First-principles data

We ran PBE on SnSi4Ge5 (Cm) (remark: doubtful) and found that its electron effective mass is 0.18 electron masses.